DFT results

At the HSE06 hybrid DFT level, NbGaPb$_2$O$_6$ in No. 87 shows a calculated band-gap energy of 3.72 eV. According to HSE06 hybrid DFT, SnIrSr in No. 129 (remark: without LO-TO splitting) has a top zone-centre optical mode of 189 cm⁻¹. According to GFN1-xTB (tight binding), Ge2Sn5Si in Cmm2 (remark: doubtful: it relaxed to a cell whose proportions differ from the given one's by over 8%) has a highest Gamma-point phonon wavenumber of the calculated cell of 376.2 cm⁻¹ and an excess enthalpy over a mechanical mixture of Cmme GeSi$_3$ and Cmme GeSn$_3$ of 6.735 meV atom⁻¹. At the DFT (PBEsol) level, ordered ZnSe$_{0.2}$Te$_{0.8}$ in No. 119 (remark: doubtful) shows a direction-averaged optical dielectric constant of 8.853, an average κ$_L$ at 300 K of 12.03 W/mK, a 300 K lattice thermal conductivity (LTC) transverse to the c axis of 13.25 W/mK, a Tr(κ$_L$)/3 at 300 K with zero isotopic mass variance of 12.42 W/mK and a static refractive index n(0) averaged over directions of 2.975. According to DFT (PBEsol), ZnAg$_2$SiSe$_4$ in No. 7 has a calculated band-gap energy of 0.89 eV. At the r²SCANh level, ordered Cd$_{0.6}$Mg$_{0.4}$S$_{0.2}$Te$_{0.8}$ in No. 160 shows a mean atomic volume of 32.3 A^3/atom. At the DFT (PBEsol) level, Rh$_3$V$_2$Mg in No. 123 (at the lattice parameters of MgTi$_2$Rh$_3$) shows a ⟨ρλ⟩ (orientational average) of 11.55 10⁻¹⁶ Ω m², a basal-plane ρλ of 8.585 10⁻¹⁶ Ω m² and a c-axis resistivity scaling figure of merit (ρ$_{0λ}$) of 37.41 10⁻¹⁶ Ω m². According to HSE06 hybrid DFT, Al$_2$In$_3$N$_2$P$_3$ in No. 160 (ε_[1$\bar{1}$00] = +2.4%, uniaxial) has a mean atomic volume of 19.4 A^3/atom. According to mBEEF, PdTa in No. 129 has a DOS near E$_F$ (about ±0.2 eV) of 0.513 states/eV per atom and an average electron speed at the Fermi level of 4.822 10⁵ m/s. According to MS-PBEl, Na$_4$OI$_2$ in No. 139 has a formation enthalpy of -1.32 eV per atom. According to r2SCAN meta-GGA, HfIr2Ga in I4/mmm has a basal-plane ρλ of 79.22 10⁻¹⁶ Ω m² and a c-axis resistivity scaling figure of merit (ρ$_{0λ}$) of 5.819 10⁻¹⁶ Ω m². According to MACE-MPA-0 (machine-learned potential), AlB2 in P6/mmm (+1% uniaxial strain along [0001]) has a strain energy E$_s$ of 0.716 meV atom⁻¹ and a uniaxial stress (tension positive) of 2.708 GPa. According to SevenNet-0 (machine-learned potential), In$_2$TlCsCl$_4$ in No. 10 has a formation enthalpy of -1.22 eV per atom. At the DFT (PBEsol) level, triclinic BeCdGeS3O in P1 shows a mean atomic volume of 18.3 A^3/atom. According to r2SCAN meta-GGA, InNi$_3$Zn$_2$ in No. 166 has a DOS near E$_F$ (about ±0.2 eV) of 0.850 states/eV per atom, a polarization-averaged intraband plasma energy of 4.150 eV, a basal-plane Drude plasma energy ħω_p of 3.625 eV, an unscreened plasma frequency along c of 5.039 eV, a ⟨ρλ⟩ (orientational average) of 10.90 10⁻¹⁶ Ω m² and a basal-plane ρλ of 14.07 10⁻¹⁶ Ω m². At the HSE06 hybrid DFT level, VCsTe$_3$ in No. 20 shows a calculated band-gap energy of 0.00 eV. At the DFT (PBEsol) level, Hf2SnAs3 in P-4m2 shows a room-temperature resistivity of 32.3 μΩ·cm. According to HSE06 hybrid DFT, ZrTi$_4$N$_4$ in No. 87 has a DOS near E$_F$ (about ±0.2 eV) of 0.376 states/eV per atom. At the DFT (PBEsol) level, rock-salt titanium nitride shows a DOS near E$_F$ (about ±0.4 eV) of 0.409 states/eV per atom, a Hill shear modulus of 204.8 GPa, a Hill Young's modulus E$_H$ of 500.6 GPa, a C$_{11}$ of 660.7 GPa, a C$_{12}$ of 119.7 GPa and a C$_{44}$ of 169.8 GPa. In the lab, it shows a shear modulus of 192 GPa (cubic), a Young's modulus of 440 GPa, a C11 of 625 GPa (cubic), a C12 of 165 GPa (cubic) and a C44 of 163 GPa (cubic). At the HSE06 hybrid DFT level, Heusler GaMnCo$_2$ (ε_[110] = +1.6%, uniaxial) (remark: doubtful) shows a mean atomic volume of 13.7 A^3/atom. According to r2SCAN meta-GGA, TaNiO$_4$ in No. 119 (remark: doubtful: a missing or small moment may come from starting with too little spin, or none) has a DOS near E$_F$ (about ±0.4 eV) of 0.251 states/eV per atom and a highest Gamma-point phonon wavenumber of the calculated cell of 898.5 cm⁻¹. At the DFT (PBEsol) level, Ba3MgN2O in P4/mmm shows a formation enthalpy of -1.05 eV per atom. According to DFT (PBEsol), AlRhTiMg in No. 216 has a calculated E$_g$^dir of 1.346 eV. According to rev-vdW-DF2, Ti$_2$HfTe$_6$ in No. 162 (-3% (0001) biaxial strain) has a DOS near E$_F$ (about ±0.2 eV) of 0.500 states/eV per atom. According to SG4, Sn$_2$InPtBa in No. 44 (ε$_{biax}$ = +1.6% in the (001) plane, all other strains zero) has a DOS near E$_F$ (about ±0.2 eV) of 0.414 states/eV per atom, a strain energy E$_s$ of 5.569 meV atom⁻¹ and an average in-plane normal stress (+ tensile, − compressive) of 2.156 GPa. According to r2SCAN meta-GGA, AuMoZr$_2$ in No. 123 has a mean atomic volume of 19.2 A^3/atom. At the r²SCAN+D3(BJ) level, tantalum diselenide in No. 166 shows a min. optical phonon freq. at Γ (imag. as negative) of 148.3 cm⁻¹. At the DFT (PBEsol) level, PbLaO$_2$Br in No. 107 shows a formation enthalpy of -2.32 eV per atom. According to DFT (PBEsol), cesium silver bismuth chloride double perovskite in No. 225 has a calculated band-gap energy of 1.59 eV. In experiments on it, the band gap is 2.77 eV (elpasolite (double perovskite), powder, indirect). At the OFR2 level, AlPdRh$_2$ in No. 139 shows a DOS near E$_F$ (about ±0.2 eV) of 1.239 states/eV per atom and an average electron speed at the Fermi level of 2.298 10⁵ m/s. According to HSEsol, BaMnAs in P4/nmm (on the lattice of BaMnP) (remark: doubtful; without LO-TO splitting) has a top zone-centre optical mode of 291 cm⁻¹. At the PET-MAD-S 1.6 (machine-learned potential) level, ordered HgSe$_{0.4}$Te$_{0.6}$ in No. 160 (at the lattice parameters of Cd$_5$Se$_2$Te$_3$) (remark: without LO-TO splitting) shows a top zone-centre optical mode of 173 cm⁻¹.